Compound, Symmetry, Case, Theory, Remark, Result
SiC, P63mc, "cleavage along the (01-12) plane, 4H polytype, a corrugated cut whose sides interlock by 0.10 Å, with C outermost on one side and Si on the other", r²SCAN, may depend on the slab's thickness, rigid separation energy in the large-separation limit 8.925 J/m²
GaAs, F-43m, "cleavage along the (111) plane, interlayer spacing 2.46 Å at the cut, Ga termination on one face and As on the other", r²SCAN, -, rigid decohesion energy at an opening of 0.15 Å 0.078 J/m²; rigid decohesion energy at an opening of 0.3 Å 0.257 J/m²; rigid decohesion energy at an opening of 0.45 Å 0.488 J/m²; rigid decohesion energy at an opening of 0.6 Å 0.741 J/m²; rigid decohesion energy at an opening of 0.8 Å 1.076 J/m²; rigid decohesion energy at an opening of 1.05 Å 1.463 J/m²
Rh, Fm-3m, "cleavage along the (211) plane, bulk interplanar distance at the cut d = 0.78 Å", r²SCAN, r2SCAN probably overstates the clean faces' magnetism, rigid decohesion energy at an opening of 0.15 Å 0.166 J/m²; rigid decohesion energy at an opening of 0.3 Å 0.551 J/m²; rigid decohesion energy at an opening of 0.45 Å 1.028 J/m²; rigid decohesion energy at an opening of 0.51 Å 1.228 J/m²; rigid decohesion energy at an opening of 0.6 Å 1.526 J/m²; rigid decohesion energy at an opening of 0.8 Å 2.158 J/m²
Cu, Fm-3m, "brittle cleavage along a (100) sheet of Ti solutes occupying Cu lattice sites, Γ_Ti = 3.92 nm⁻² (1 per 4 primitive 2D cells), cell charge q = 0, cleaved between atomic planes spaced by 1.79 Å", r²SCAN, -, rigid decohesion energy at an opening of 0.25 Å 0.260 J/m²; rigid decohesion energy at an opening of 0.45 Å 0.650 J/m²; rigid decohesion energy at an opening of 0.65 Å 1.120 J/m²; rigid decohesion energy at an opening of 0.9 Å 1.694 J/m²; rigid decohesion energy at an opening of 1.4 Å 2.595 J/m²; rigid decohesion energy at an opening of 2.2 Å 3.326 J/m²
Ir, Fm-3m, "(111) cleavage through a layer of interstitial H, Γ_H = 15.63 nm⁻² (1 per primitive 2D cell), cell charge q = 0, cleaved between atomic planes spaced by 2.22 Å", r²SCAN, -, rigid decohesion energy at an opening of 2.2 Å 1.718 J/m²; rigid separation energy in the large-separation limit 1.862 J/m²
CoSi2, Fm-3m, "cleavage through a sheet of interstitial C in the (111) plane, fluorite-type structure, 2.05 C per nm² or 1 per 4 primitive cells of the plane, neutral cell, cut between atomic planes 1.53 Å apart, with Si outermost on both sides", r²SCAN, -, rigid decohesion energy at an opening of 0.25 Å 0.381 J/m²; rigid decohesion energy at an opening of 0.45 Å 0.944 J/m²; rigid decohesion energy at an opening of 0.65 Å 1.516 J/m²; rigid decohesion energy at an opening of 0.9 Å 2.124 J/m²; rigid decohesion energy at an opening of 1.4 Å 2.845 J/m²; rigid decohesion energy at an opening of 2.2 Å 3.159 J/m²
Mo, Im-3m, "cleavage through a sheet of In on Mo sites in the (100) plane, 2.52 In per nm² or 1 per 4 primitive cells of the plane, neutral cell, cut between atomic planes 1.58 Å apart", r²SCAN, r2SCAN probably overstates the clean faces' magnetism, rigid decohesion energy at an opening of 0.25 Å 0.394 J/m²; rigid decohesion energy at an opening of 0.45 Å 1.029 J/m²; rigid decohesion energy at an opening of 0.65 Å 1.760 J/m²; rigid decohesion energy at an opening of 0.9 Å 2.665 J/m²; rigid decohesion energy at an opening of 1.4 Å 4.127 J/m²; rigid decohesion energy at an opening of 2.2 Å 5.454 J/m²